First-principles data

| Compound | Space group | Case | Functional | Remark | Result |
|---|---|---|---|---|---|
| RuFeSi<sub>4</sub> | R-3m | - | DFT (PBE) | - | DOS within ~0.2 eV of E<sub>F</sub> 0.557 states/eV per atom |
| AlBP<sub>2</sub> | Pmma | - | DFT (PBE) | doubtful | DOS within ~0.2 eV of E<sub>F</sub> 0.033 states/eV per atom |
| BaIr<sub>2</sub>P<sub>2</sub> | I4/mmm | - | DFT-LDA | - | DOS within ~0.2 eV of E<sub>F</sub> 0.517 states/eV per atom |
| NiCu4Zn5 | P4/mmm | +1.6% biaxial strain in the (001) plane, other dimensions held | DFT (PBE) | - | DOS within ~0.2 eV of E<sub>F</sub> 0.345 states/eV per atom; mean biaxial stress (tension positive) 3.629 GPa |
| ZrReS3Te | P3m1 | - | DFT-LDA | - | DOS within ~0.2 eV of E<sub>F</sub> 0.885 states/eV per atom |
| Hf<sub>3</sub>TiVN<sub>5</sub> | Imm2 | - | DFT (PBEsol) | doubtful | DOS within ~0.2 eV of E<sub>F</sub> 0.542 states/eV per atom |
| TiMoCSi | R3m | - | AM05 | - | DOS within ~0.2 eV of E<sub>F</sub> 0.776 states/eV per atom; average v<sub>F</sub> 3.411 10⁵ m/s |
| BaMn<sub>2</sub>Bi<sub>2</sub> | I4/mmm | in the BaMn<sub>2</sub>Sb<sub>2</sub> lattice | DFT (PBEsol) | doubtful | DOS within ~0.2 eV of E<sub>F</sub> 0.189 states/eV per atom |
| NbP | Pnma | - | DFT-LDA | - | DOS within ~0.2 eV of E<sub>F</sub> 0.381 states/eV per atom |
| hcp Mg | P63/mmc | - | PBE+D3(BJ) | - | DOS within ~0.2 eV of E<sub>F</sub> 0.330 states/eV per atom; average v<sub>F</sub> 10.65 10⁵ m/s |
| rocksalt indium phosphide | Fm-3m | - | DFT (r2SCAN) | - | DOS within ~0.2 eV of E<sub>F</sub> 0.495 states/eV per atom; average v<sub>F</sub> 7.051 10⁵ m/s; energy relative to zinc blende 274.0 meV/atom |
| Ni4As3Bi | Pmm2 | -1.5% uniaxial strain along [100] | revPBE | - | DOS within ~0.2 eV of E<sub>F</sub> 0.615 states/eV per atom |
| ordered Zr<sub>0.5</sub>Ti<sub>0.5</sub>N | P4/mmm | uniaxial [001] strain of +1% | optB88-vdW | - | DOS within ~0.2 eV of E<sub>F</sub> 0.450 states/eV per atom; strain-induced change in total energy 1.525 meV/atom; uniaxial normal stress (compression negative) 4.430 GPa |
| Pd5ZnSe | P4/mmm | - | r²SCAN+rVV10 | - | DOS within ~0.2 eV of E<sub>F</sub> 0.259 states/eV per atom |
| TiTaRu<sub>2</sub> | P4/mmm | shear strain of +1.5% between the [100] and [001] directions | DFT (PBE) | - | DOS within ~0.2 eV of E<sub>F</sub> 0.775 states/eV per atom; average v<sub>F</sub> 3.280 10⁵ m/s; strain-induced change in total energy 0.939 meV/atom; tangential stress 1.324 GPa |
| NiAs-type nickel(II) sulfide | - | biaxial ε<sub>∥</sub> = +3.6%, (0001) plane | DFT (PBE) | - | DOS within ~0.2 eV of E<sub>F</sub> 0.764 states/eV per atom; average v<sub>F</sub> 3.273 10⁵ m/s; strain-induced change in total energy 23.43 meV/atom; mean biaxial stress (tension positive) 7.514 GPa |